{"compound": "ligand-exchange intermediate for Ni(C2H5)Cl(g) + Zn(C2H5)2(g) → Ni(C2H5)2(g) + Zn(C2H5)Cl(g)", "system": "singlet state, after bond formation but before bond cleavage", "method": "ωB97X-D3(BJ)", "interatomic distance R(Ni-Cl) for the bond cleaved during the reaction [Å]": 2.26, "bond order (Mayer) of the Ni–Cl bond broken on going from reactants to products": 0.51, "interatomic distance R(Zn-C) for the bond cleaved during the reaction [Å]": 2.27, "bond order (Mayer) of the Zn–C bond broken on going from reactants to products": 0.36, "distance between the Ni and C atoms that become bonded in the reaction [Å]": 1.97, "MBO(Ni–C) for the bond formed during the reaction": 0.67}
{"compound": "an intermediate of the gas-phase ligand exchange NiCl2 + Ga(CH3)3 → Ni(CH3)Cl + Ga(CH3)2Cl", "system": "triplet, with both the old and the new bonds", "method": "ωB97X-D3(BJ)", "interatomic distance R(Ni-Cl) for the bond cleaved during the reaction [Å]": 2.23, "bond order (Mayer) of the Ni–Cl bond broken on going from reactants to products": 0.70, "interatomic distance R(Ga-C) for the bond cleaved during the reaction [Å]": 2.24, "bond order (Mayer) of the Ga–C bond broken on going from reactants to products": 0.43, "distance between the Ni and C atoms that become bonded in the reaction [Å]": 2.07, "MBO(Ni–C) for the bond formed during the reaction": 0.70}
{"compound": "gas-phase insertion Ni(tmeda)Cl2 + SiCl2 → Ni(SiCl3)(tmeda)Cl", "system": "tmeda: tetramethylethylenediamine", "method": "ωB97X-D3(BJ)", "reacting Ni-Cl bond length in reactant 1 [Å]": 2.21, "Mayer bond order of the reacting Ni-Cl bond in the first reactant": 0.83, "Hirshfeld partial charge on the Ni atom of the first reactant [e]": 0.28}
{"compound": "entrance-channel complex of the gas-phase NiCl2 + GeH4 → NiHCl + GeH3Cl exchange reaction", "system": "triplet electronic state", "method": "ωB97X-D3(BJ)", "interatomic distance R(Ni-Cl) for the bond cleaved during the reaction [Å]": 2.11, "bond order (Mayer) of the Ni–Cl bond broken on going from reactants to products": 1.02, "interatomic distance R(Ge-H) for the bond cleaved during the reaction [Å]": 1.59, "bond order (Mayer) of the Ge–H bond broken on going from reactants to products": 0.67, "distance between the Ni and H atoms that become bonded in the reaction [Å]": 1.78, "MBO(Ni–H) for the bond formed during the reaction": 0.30}